Within BEEF-vdW, In3GaBi4S4 in P1 is found to have an electron effective mass m* of 0.17 m₀.